Calculated properties

At the GGA-PBEsol level, orthorhombic CaMgLa2O5 [Immm] shows a formation energy per atom of -3.05 eV per atom.

According to MACE-MPA-0 (machine-learned potential), monoclinic Zr4AsSe5 [C2/m] (-2.4% isotropic strain within the (001) plane) has a mean atomic volume of 23.2 Å^3/atom.

At the r2SCAN meta-GGA level, tetragonal Ba2Cu4Sn3Bi [P-4m2] (-1% isotropic strain within the (100) plane) shows a calculated band gap of 0.00 eV.

At the optB88-vdW+SOC level, trigonal Cs2RuF6 [P-3m1] shows a largest on-site spin moment of 1.509 μ_B and a magnitude of the largest atomic orbital magnetic moment of 0.270 μ_B.